{"formula": "La2Ni3PtSi2Ge2", "sg": "I212121", "xc": "HISS", "volume [Å³/atom]": 16.8}
{"formula": "PdCo3SiGe3", "sg": "Cm", "xc": "r2SCAN meta-GGA", "volume [Å³/atom]": 13.5}
{"formula": "LuPdSi", "sg": "Fdd2", "xc": "r2SCAN meta-GGA", "volume [Å³/atom]": 19.2}
{"formula": "Au4Ag3Sn2", "sg": "C2/m", "xc": "MACE-MPA-0 (machine-learned potential)", "volume [Å³/atom]": 19.4}
{"formula": "ordered GaTe0.25S0.75", "sg": "Cm", "xc": "HSE06+D3", "volume [Å³/atom]": 25.0}
{"formula": "InAlTe3", "sg": "P21/c", "xc": "r²SCAN+rVV10", "volume [Å³/atom]": 33.9}
{"formula": "Ca3Y3As2PS3", "sg": "Cm", "xc": "HISS", "volume [Å³/atom]": 23.9}
{"formula": "Co4AgAl5", "sg": "P4/mmm", "xc": "PET-OMat-S (machine-learned potential)", "volume [Å³/atom]": 12.6}
{"formula": "Sr2Na4SeS3", "sg": "Cm", "xc": "BEEF-vdW", "volume [Å³/atom]": 26.1}
{"formula": "Ca2PtSi", "sg": "P21/m", "xc": "PET-OMAD-S (machine-learned potential)", "volume [Å³/atom]": 23.7}
{"formula": "Sn2WMo2S10", "sg": "Cm", "xc": "HSE06+D3", "volume [Å³/atom]": 20.0}
{"formula": "GaSc2Al2N5", "sg": "C2/m", "xc": "PET-MAD-S 1.6+D3(BJ) (machine-learned potential)", "volume [Å³/atom]": 9.6}
{"formula": "ZrAuIn", "sg": "F-43m", "xc": "DFT (PBEsol)", "volume [Å³/atom]": 22.0}
{"formula": "Sr8TeSe3H8", "sg": "C2/m", "xc": "r2SCAN meta-GGA", "volume [Å³/atom]": 20.9}
{"formula": "Ag2ZnSi2", "sg": "C2/m", "xc": "mBEEF", "volume [Å³/atom]": 17.7}
{"formula": "Cs2NiCl5", "sg": "I4mm", "xc": "r²SCAN+rVV10", "volume [Å³/atom]": 31.5}
{"formula": "Pd2ZrSi2", "sg": "I4/mmm", "xc": "HISS", "volume [Å³/atom]": 15.6}
{"formula": "Cu3AgIn4Te8", "sg": "R3m", "xc": "PET-MAD-S 1.6 (machine-learned potential)", "volume [Å³/atom]": 31.0}
{"formula": "TiRu2Ni3Al4", "sg": "P4mm", "xc": "r2SCAN meta-GGA", "volume [Å³/atom]": 12.7}
{"formula": "Cu5Co3Ni6", "sg": "Cm", "xc": "EAM (force field)", "volume [Å³/atom]": 11.4}
{"formula": "LiPdH", "sg": "P4/mmm", "xc": "PET-MAD-S 1.6 (machine-learned potential)", "volume [Å³/atom]": 10.1}
{"formula": "Au2Ag3", "sg": "Fdd2", "xc": "PET-OMAD-S (machine-learned potential)", "volume [Å³/atom]": 16.9}
{"formula": "Al2Si2P3Br3", "sg": "P31m", "xc": "HSE06+D3", "volume [Å³/atom]": 27.7}
{"formula": "ScZr3In3", "sg": "P63/m", "xc": "r²SCAN+rVV10", "volume [Å³/atom]": 22.5}
{"formula": "SrSnS3", "sg": "R-3", "xc": "r²SCAN+rVV10", "volume [Å³/atom]": 25.7}
{"formula": "CsCl-type YAl", "xc": "DFT (PBEsol)", "volume [Å³/atom]": 22.6}
{"formula": "ordered Ta0.1Nb0.9", "sg": "P4/mmm", "xc": "r²SCAN+D3(BJ)", "volume [Å³/atom]": 17.7}
{"formula": "FrKScAgCl6", "sg": "F-43m", "xc": "r2SCAN meta-GGA", "volume [Å³/atom]": 28.3}
{"formula": "TiCoSi", "sg": "C2/m", "xc": "HSE06 hybrid DFT", "volume [Å³/atom]": 14.1}
{"formula": "Zr2V2C3N", "sg": "C2/m", "xc": "PET-OMAD-S (machine-learned potential)", "volume [Å³/atom]": 10.4}
{"formula": "Pd3Au3Ag3In5Sn", "sg": "R3", "xc": "HISS", "volume [Å³/atom]": 20.0}
{"formula": "MgSiSbAs", "sg": "I212121", "xc": "HSE06 hybrid DFT", "volume [Å³/atom]": 26.5}